DFT results

formula, system, functional, remark, quadrupole coupling C_Q of ¹⁷O [MHz], field-gradient asymmetry η
amorphous InGaZnO4 of low density (5.24 g/cm³), "O atom (of a hydroxyl; neighbours Zn at 2.03 Å (which has 4 O), Zn at 2.05 Å (4 O), In at 2.15 Å (5 O); H at 0.969 Å; 0.97 Å from the defect) at an O vacancy holding two H (charge +2; as one H on metal and a hydroxyl; the missing O was bonded to 2 Ga and 1 Zn; nearest metals Ga at 1.8 Å, Zn at 2.0 Å, Ga at 2.7 Å, Zn at 3.1 Å and Zn at 3.6 Å)", DFT-r2SCAN, such values missed their lab check; a learned potential made the glass, -6.27, 0.48